Simulation summary

CuLa<sub>2</sub>Pd<sub>2</sub> (space group #71), neutral La vacancy defect (Vac<sub>La</sub>), 40-atom cell, from the pure elements / r2SCAN+SOC (remark: doubtful: it includes the strain energy of another functional's geometry) / formation energy 1.72 eV
(110) AlLa<sub>2</sub>Mg surface (space group #225), 10.8 Å film / r2SCAN+SOC / N(E) within ~0.2 eV of E<sub>F</sub> 0.797 states/eV per atom
S<sub>10</sub>Sn<sub>2</sub>Ti<sub>2</sub>Zr (space group #12) / r2SCAN+rVV10 (remark: doubtful: it includes the strain energy of another functional's geometry) / E<sub>form</sub> -1.18 eV/atom
AlIn<sub>2</sub>N<sub>3</sub> (space group #186), substitutional Ga impurity at the Al site (Ga<sub>Al</sub>), 1 in 8 / PBEsol / energy of substitution 1.55 eV
AsIn<sub>8</sub>P<sub>2</sub>Sb<sub>5</sub> (space group #8) / PBEsol / E<sub>form</sub> -0.09 eV/atom
Au<sub>4</sub>BiPd<sub>3</sub> (space group #139), substitutional Ag impurity at the Pd site (Ag<sub>Pd</sub>) (next to 8 Au and 4 Pd), 1 in 15 / r2SCAN / energy of substitution 0.03 eV
Mn (space group #63) / HSE06 / N(E) within ~0.2 eV of E<sub>F</sub> 0.784 states/eV per atom
(10-10) GaNi<sub>2</sub>Sc<sub>4</sub>Zn surface (space group #166), 5.3 Å film / r2SCAN / N(E) within ~0.2 eV of E<sub>F</sub> 0.887 states/eV per atom